DFT results

## Au2 O4 Sn1 Sr1 (space group P-3m1, no. 164)
DFT (LDA) results
remark: doubtful
density of states N(E) averaged over approximately E_F ± 0.2 eV: 0.687 states/eV per atom